DFT results

formula  case  theory  remark  Ti-Cl separation at the saddle point (bond formed in the reaction) [Å]  O-H separation at the saddle point (bond formed in the reaction) [Å]  chlorine-hydrogen distance in the transition-state geometry, for the bond that breaks [Å]  oxygen-titanium distance in the transition-state geometry, for the bond that breaks [Å]  lower bound on the imaginary frequency of the transition state [cm^-1]
bare anatase TiO2 (001) slab  etch step *Ti + *OH + HCl(g) → *Ti-Cl + H2O(g) (HCl turning OH into H2O; once the site has reacted with 1 HCl), 1.28 nm² cell  r2SCAN+rVV10  the path doesn't form the gaseous product; the saddle covers only a later part of the step; the surface is metastable, as it has a lower form  2.62  2.35  1.30  1.80  365